Simulation summary

1. Sn3Si2GeC6 (Cm, monoclinic): SCAN (remark: doubtful: it includes the strain energy of another functional's geometry) ΔEf 0.49 eV per atom